Computed values

InGa₂BAs₄(010) in Cm, 3.9 Å thick film by PBEsol -> surface energy γ 0.4 J m-2
Fe₇Ir intermetallic in I4/mmm, (100) surface plane, 8.0 Å thick film by r2SCAN+rVV10 (remark: doubtful: it includes the strain energy of another functional's geometry) -> surface energy γ 2.8 J m-2
BaPdGe₃ (barium palladium germanide) in I4mm, (100) surface plane, 4.5 Å thick film by HSE12s (remark: doubtful: it includes the strain energy of another functional's geometry) -> surface energy γ 0.7 J m-2
Pd₃AuZn₄ intermetallic in P4/mmm, (110) surface plane, 4.1 Å thick film by vdW-DF2 (remark: doubtful: it includes the strain energy of another functional's geometry) -> surface energy γ 0.8 J m-2
Ti₂NiAl intermetallic in I4/mmm, (100) surface plane, 4.1 Å thick film by MEAM (force field) -> surface energy γ 2.0 J m-2
Sc3Pd7 in C2/m, (100) surface, 14.1 Å film by HSE06 (remark: doubtful: it includes the strain energy of another functional's geometry) -> surface energy γ 1.5 J m-2
La2Sb in P4/nmm, (100) surface, 9.2 Å film by r²SCAN -> surface energy γ 0.9 J m-2
Ti₂NbZn intermetallic in I4/mmm, (100) surface plane, 3.9 Å thick film by LDA (VWN) (remark: doubtful: it includes the strain energy of another functional's geometry) -> surface energy γ 2.1 J m-2
Ca₂BiF (calcium bismuth fluoride) in P2₁/c, (001) surface plane, 3.4 Å thick film by vdW-DF3-opt1 (remark: doubtful: it includes the strain energy of another functional's geometry) -> surface energy γ 0.6 J m-2
NaPoSe₂(101) in I4₁/amd, 10.7 Å thick film by r2SCAN+SOC (remark: doubtful: it includes the strain energy of another functional's geometry) -> surface energy γ 0.3 J m-2
Sr₂Mg₆Zn₃ intermetallic in P6̄2m, (101̄0) surface plane, 7.4 Å thick film by PBEsol -> surface energy γ 0.7 J m-2
Ca2Au3Zn6 in P-62m, (10-10) surface, 13.2 Å film by HSE06 (remark: doubtful: it includes the strain energy of another functional's geometry) -> surface energy γ 0.9 J m-2